We ran DFT (r2SCAN) on Rh-doped Cu and found that its stacking-fault energy of the pure metal is 51.1 mJ/m² and its volume added per dissolved atom is 2.98 Å³.